Simulation summary

## ScGeSbTe4 (space group R3m, no. 160)
vdW-DF-C09 results
volume: 30 Å³/atom

## Y2ZnHfO6 (space group C2/m, no. 12)
HSE06 hybrid DFT results
density: 6.833 g/cm³
mean distance to the nearest neighbour: 2.073 Å
lattice constant a: 9.888 Å
lattice constant b: 5.548 Å
lattice constant c: 5.428 Å
β of the conventional cell: 122.3 °

## alpha-NiMoO4 (space group C2/m), +2.4% biaxial strain in the (001) plane, other dimensions held
DFT (PBEsol) results
mean electron mass: 1.66 m_e

## ZrCoGe (space group Pnma, no. 62)
r2SCAN meta-GGA results
longest distance from Zr to its first shell of neighbours: 3.490 Å

## Nb10Mo (space group C2/m, no. 12), 6 GPa
GFN1-xTB (tight binding) results
volume: 18 Å³/atom

## Heusler FeCo2Ge, (110)-plane biaxial strain: -2%
SOGGA results
mean Fermi velocity: 2.127 10⁵ m/s
spin polarisation near the Fermi level: -67.82 %
largest spin moment on one atom: 2.708 μB
energy relative to the unstrained cell: 11.76 meV/atom
mean in-plane stress, positive in tension: -8.363 GPa

## Sn4Ga2S (space group C2/m, no. 12)
DFT (PBEsol) results
energy of formation: -0.1 eV/atom

## Pb7SnS6Se2 (space group P2/m, no. 10), (100)-plane biaxial strain: +3%
DFT-LDA results
calculated band gap: 0.0 eV

## NbRu2Al (space group P4/mmm), -1.5% biaxial strain in the (100) plane
r2SCAN meta-GGA results
lattice constant c: 5.980 Å
density: 9.335 g/cm³
mean distance to the nearest neighbour: 2.640 Å
shortest distance from Al to its first shell of neighbours: 2.630 Å
longest distance from Al to its first shell of neighbours: 2.630 Å
strain normal to the (100) plane: 1.154 %

## Zr4Pt4SnGeSi2 (space group Pm, no. 6), under uniaxial strain of +2.4% in the [001] direction
PBE0-1/3 results
calculated band gap: 2.5 eV

## AgYPo2 (space group Imma, no. 74)
DFT (PBEsol) results
energy of formation: -0.6 eV/atom

## InGeP (space group R3m, no. 160)
DFT (PBEsol) results
density of states within about 0.2 eV of the Fermi level: 0.295 states/eV per atom
mean Fermi velocity: 8.800 10⁵ m/s
energy relative to the P63mc structure: 13.63 meV/atom

## C12H14Cl4N4O2Pt (space group P-1), at 4.5 GPa
MN15 results
calculated smallest direct gap: 4.614 eV

## NdPd2Sn2 (space group I4/mmm, no. 139), in the NdPd2Ge2 lattice
DFT (PBEsol) results
mean distance to the nearest neighbour: 2.641 Å
mean distance from the Sn site to its 5 nearest neighbours: 2.496 Å

## AsOF (space group Cc, no. 9), (100)-plane biaxial strain: +3%
PBEsol+D3 results
hole mass (harmonic mean over directions): 1.652 m_e

## ZnAl4Sb4Te (space group R3m, no. 160)
r2SCAN meta-GGA results
hole mass (harmonic mean over directions): 0.236 m_e

## Ta3Cr2 (space group I4/mmm, no. 139)
DFT (PBEsol) results
volume: 15 Å³/atom

## Ti3Nb3Pd2 (space group R32)
WC results
density of states within about 0.2 eV of the Fermi level: 0.805 states/eV per atom

## SrCoF6 (space group R-3m)
PET-OMat-S (machine-learned potential) results
elastic constant C44: 19.90 GPa
Poisson's ratio (Hill average): 0.361
longitudinal speed of sound in a polycrystal: 4.098 km/s
transverse speed of sound in a polycrystal: 1.913 km/s
elastic Debye temperature: 274.2 K

## CoCu4In (space group F-43m), +1.6% biaxial strain in the (001) plane
r2SCAN meta-GGA results
remark: doubtful: the cells may be in different spin or electronic states, so their differences needn't come from the stated change
net moment: 0.3 μB/atom

## Te2Se (space group P6_3mc, no. 186), input geometry: Cmc2_1, No. 36
DFT-LDA results
energy of formation: 0.0 eV/atom

## Co7Pt (space group Fm-3m, no. 225), (001)-plane biaxial strain: +2%
r2SCAN meta-GGA results
net moment: 1.7 μB/atom

## Co2B (space group I4/mcm), -1.2% biaxial strain in the (001) plane
HSE06 hybrid DFT results
net moment: 1.0 μB/atom
lab value: unstrained Co2B (I4/mcm): saturation moment per atom = 0.507 μB (printed per 3d atom)

## CuTePSe (space group R3m, no. 160)
PET-MAD-S 1.6 (machine-learned potential) results
remark: without LO-TO splitting
top optical phonon: 314 cm-1

## PbHg4S3Se2 (space group I4mm)
PET-OMAD-S (machine-learned potential) results
elastic constant C44: 16.52 GPa
Poisson's ratio (Hill average): 0.344
longitudinal speed of sound in a polycrystal: 3.120 km/s
transverse speed of sound in a polycrystal: 1.521 km/s
elastic Debye temperature: 180.2 K

## ZrSnSSe3 (space group Cm), +1.6% biaxial strain in the (100) plane, other dimensions held
r2SCAN+D3(BJ) results
density of states within about 0.2 eV of the Fermi level: 0.143 states/eV per atom
energy relative to the unstrained cell: 5.148 meV/atom
mean in-plane stress, positive in tension: 1.948 GPa

## ScGa2AlN4 (space group Pm, no. 6), 4 GPa
r2SCAN meta-GGA results
lattice constant a: 5.169 Å
lattice constant b: 3.223 Å
lattice constant c: 5.599 Å
density: 4.761 g/cm³
mean distance to the nearest neighbour: 1.919 Å
shortest distance from Ga to its first shell of neighbours: 1.907 Å

## cubic KMnCl3, 4 GPa
DFT (PBEsol) results
remark: doubtful
mean electron mass: 2.20 m_e

## SbIr7 (space group Fm-3m)
DFT (PBEsol) results
density of states within about 0.4 eV of the Fermi level: 0.744 states/eV per atom
shear modulus (Hill average): 179.4 GPa
Young's modulus (Hill average): 456.8 GPa
elastic constant C11: 518.3 GPa
elastic constant C12: 243.5 GPa
elastic constant C44: 212.8 GPa

## RaSnH6 (space group R-3, no. 148)
HSE06 hybrid DFT results
elastic constant C33: 107.2 GPa
elastic constant C44: 8.77 GPa
Poisson's ratio (Hill average): 0.220
longitudinal speed of sound in a polycrystal: 3.010 km/s
transverse speed of sound in a polycrystal: 1.804 km/s
elastic Debye temperature: 249.2 K

## In2Al4As3Bi3 (space group P3m1, no. 156)
PET-OMAD-S+D3(BJ) (machine-learned potential) results
shear modulus (Hill average): 21.44 GPa
Young's modulus (Hill average): 56.57 GPa
elastic constant C11: 80.50 GPa
elastic constant C12: 37.45 GPa
elastic constant C13: 33.29 GPa
elastic constant C33: 101.6 GPa

## C4H6Cl10Ge4 (space group P-1, no. 2)
G0W0+BSE results
binding energy of the lowest direct exciton: 1.566 eV
energy of the lowest bright exciton: 5.036 eV
refractive index at 589 nm with excitons: 1.730